[GLLB-SC] monoclinic CdZn2STeSe (Cm): average electron effective mass = 0.12 m_e
[optB88-vdW] monoclinic MgAg2SiTe2S2 (C2): average electron effective mass = 0.16 m_e
[DFT-PBEsol] monoclinic In2GaAl2As5 (C2): average electron effective mass = 0.05 m_e
[DFT-r2SCAN] orthorhombic AgCoF4 (Cmmm) (remark: not the ground state; doubtful): average electron effective mass = 1.74 m_e
[DFT-PBEsol] triclinic Rb2Li2SiO4 (P-1): average electron effective mass = 0.44 m_e
[HISS+SOC] orthorhombic In4GaP4Sb (Imm2): average electron effective mass = 0.09 m_e
[HISS] monoclinic Al6PAs5 (C2): average electron effective mass = 0.30 m_e
[rev-vdW-DF2] HgO (C2/c): average electron effective mass = 0.73 m_e
[DFT-r2SCAN] monoclinic K2SrZn2SeS3 (Cm): average electron effective mass = 0.29 m_e
[vdW-DF2] trigonal Rb6Te5Se (P31m): average electron effective mass = 0.28 m_e
[SCAN] rhombohedral Cu3VSTe3 (R3m): average electron effective mass = 1.50 m_e
[r2SCAN+D3(BJ)] Hf3S5Te (P31m): average electron effective mass = 0.59 m_e